We ran r2SCAN on TaW3CN3 (Pmm2) (on the lattice of VW3CN3) and found that its electron-phonon coupling parameter is 0.683 and its electronic mean free path at T = 300 K is 5.688 nm.